First-principles data

SrCoNi [Imma] by DFT (r2SCAN) → imaginary dielectric function ε2 (interband only) at 3 eV 10, imaginary dielectric function ε2 (interband only) at 5 eV 5.7